DFT results

When Pd2LuNaF8 in I422 is calculated with r²SCAN, the Pd–F nearest-neighbor distance is 1.99 Å, the Lu–F nearest-neighbor distance is 2.25 Å and the Na–F nearest-neighbor distance is 2.40 Å.
When CoYBN in P4/nmm is calculated with r²SCAN, the B–N nearest-neighbor distance is 1.52 Å, the Co–B nearest-neighbor distance is 2.05 Å and the Y–N nearest-neighbor distance is 2.36 Å.